Computed values

Within HSE06, SmCrTeO6 (space group P-31c) is found to have a formation energy from the elements of -2.21 eV/atom.

SbSe2 (space group C2/m) was studied in r2SCAN+rVV10, where its formation energy from the elements equals -0.24 eV/atom.

Heusler TmPd2Sn was studied in r2SCAN+rVV10, where its formation energy from the elements equals -0.96 eV/atom.

Ho(TeO3)Cl (space group Pnma) was studied in r2SCAN+rVV10, where its formation energy from the elements equals -2.41 eV/atom.

Within r²SCAN, barium pyroborate (space group P2_1/c) is found to have a formation energy from the elements of -2.97 eV/atom.

Within r²SCAN, Ni3ZnB2 (space group C2/m) is found to have a formation energy from the elements of -0.29 eV/atom.

Within r2SCAN+U, MnP4O12 (space group Pbcn) is found to have a formation energy from the elements of -2.22 eV/atom.

Within r²SCAN, GdGaSn2 (space group P4/mmm) is found to have a formation energy from the elements of -0.46 eV/atom.

Within r²SCAN, Ba8Sb4O17 (space group Cm) is found to have a formation energy from the elements of -2.44 eV/atom.

Within r²SCAN, alpha-Pt12Si5 is found to have a formation energy from the elements of -0.61 eV/atom.

Within r2SCAN+U, sarcopside iron(II) phosphate (space group P2_1/c) is found to have a formation energy from the elements of -2.16 eV/atom.

Ti3W2MoB4 (space group Amm2) was studied in r²SCAN, where its formation energy from the elements equals -0.68 eV/atom.

Zn2TeS (space group Cm) was studied in r²SCAN, where its formation energy from the elements equals -0.72 eV/atom.

Within r2SCAN+rVV10, AgIn3As2S2 (space group P-4m2) is found to have a formation energy from the elements of -0.43 eV/atom.

chalcopyrite BeSiAs2 (space group I-42d) was studied in r²SCAN, where its formation energy from the elements equals -0.29 eV/atom.

Ba3SrO4 (space group Amm2) was studied in r²SCAN, where its formation energy from the elements equals -2.78 eV/atom.

Within r2SCAN+rVV10, tetraarsenic tetrasulfide (space group C2/c) is found to have a formation energy from the elements of -0.16 eV/atom. Experiment gives As4S4 (C2/c) a formation enthalpy of -31 kJ/mol for AsS (β, 298.15 K).

Within r²SCAN, CaCu2Zn9 (space group I4_1/amd) is found to have a formation energy from the elements of -0.22 eV/atom.

LuZnFeO4 (space group R3m) was studied in HSE06, where its formation energy from the elements equals -2.36 eV/atom.

Within r²SCAN, Ba3WN4 (space group Pbca) is found to have a formation energy from the elements of -1.14 eV/atom.

ZnGaPS (space group Pmm2) was studied in r²SCAN, where its formation energy from the elements equals -0.67 eV/atom.

SbAsS3 (space group Pnma) was studied in r2SCAN+rVV10, where its formation energy from the elements equals -0.21 eV/atom.

PrGa5 (space group I4/mmm) (no spin) was studied in r²SCAN, where its formation energy from the elements equals -0.43 eV/atom.

Cs2PbO2 (space group P-1) was studied in r2SCAN+rVV10, where its formation energy from the elements equals -1.43 eV/atom.

Within r²SCAN, Ta5N6 (space group P63/mcm) is found to have a formation energy from the elements of -1.31 eV/atom.

NbFe6Ge6 (space group P6/mmm) was studied in r²SCAN, where its formation energy from the elements equals -0.11 eV/atom.

Within r2SCAN+rVV10, MnHf8Te6 (space group Pmmn) is found to have a formation energy from the elements of -0.69 eV/atom.

Within r²SCAN, BeB12C2 (space group R-3m) is found to have a formation energy from the elements of -0.06 eV/atom.

Within r2SCAN+U, CaLaFeSbO6 (space group P1) is found to have a formation energy from the elements of -2.62 eV/atom.

Within r²SCAN, Ti3Ru (space group Immm) is found to have a formation energy from the elements of -0.43 eV/atom.

PbMg2Cl6 (space group P-31m) was studied in r²SCAN, where its formation energy from the elements equals -1.89 eV/atom.

Within r²SCAN, LiSi3P3 (space group Pbam) is found to have a formation energy from the elements of -0.30 eV/atom.